DFT results

Calculations on PdSnSb (F-43m) with SCAN yield an E_form of -0.32 eV atom⁻¹.
Calculations on ScTiN2 (R-3m) with r2SCAN yield an E_form of -2.08 eV atom⁻¹.